Q: What does DFT (r2SCAN) give for SrBa2BN3 in P4/mmm, no. 123?
A: The ⟨V_Bader⟩(Ba) is 25.8 Å^3, the ⟨V_Bader⟩(Sr) is 19.4 Å^3, the ⟨V_Bader⟩(B) is 3.9 Å^3 and the ⟨V_Bader⟩(N) is 21.3 Å^3.

Q: What does DFT (r2SCAN) give for Ca3Pd2P4 in C2/m?
A: The ⟨V_Bader⟩(Ca) is 13.3 Å^3, the ⟨V_Bader⟩(Pd) is 22.4 Å^3 and the ⟨V_Bader⟩(P) is 22.4 Å^3.

Task: estimate the DFT (r2SCAN) result for Zn6ZrHf in P-6m2, no. 187.
Answer: ⟨V_Bader⟩(Hf) 15.1 Å^3, ⟨V_Bader⟩(Zr) 15.0 Å^3 and ⟨V_Bader⟩(Zn) 16.1 Å^3

Q: What does DFT (r2SCAN) give for GeSe2O6 in Pa-3, no. 205?
A: The ⟨V_Bader⟩(Ge) is 5.9 Å^3, the ⟨V_Bader⟩(Se) is 15.0 Å^3 and the ⟨V_Bader⟩(O) is 13.8 Å^3.